atomic H adsorbed on Rh(111) precovered with 7.0 Cl per nm², 1.01 nm² cell by rev-vdW-DF2 -> Bader charge on the adsorbate (net) -0.12 e, work function shift upon adsorption 0.08 eV, highest unscaled harmonic adsorbate frequency ω_max 1153 cm-1
OH-terminated amorphous TiO2 (4.1 OH nm⁻²), reaction MoCl5 → MoCl4* + Cl* (with one of the surface's O pulled off it and onto the Mo), in-plane cell area 1.46 nm² by r²SCAN+rVV10 (remark: this method missed its lab check on barriers; a higher saddle may lie on the way; one patch of a glass that a learned potential made; other bonds change too) -> energy of the transition state with respect to the separated reactants -1.41 eV
Al [Fm-3m, no. 225], brittle cleavage along a (111) sheet of V solutes occupying Al lattice sites, V coverage 3.63 atoms nm⁻² or 1 per 4 primitive 1×1 cells, no net cell charge, cleavage through a 2.30 Å interlayer gap, V on the relaxed free surface after separation by r2SCAN -> Bader charge on V 0.36 e, closest V-Al contact 2.709 Å, vertical position of V with respect to the outermost host atom (positive outward) -0.16 Å, local magnetic moment on V 1.84 Bohr magnetons
a-InGaZnO4 at a low density of 4.75 g/cm³, O atom (bonded to 2 Ga and 1 Zn at 1.82 to 2.10 Å), undefected host, quenched structure no. 8 by r2SCAN (remark: such values missed their lab check; a learned potential made the glass) -> oxygen-17 quadrupolar coupling C_Q 4.94 MHz, asymmetry parameter of the nuclear quadrupole interaction 0.72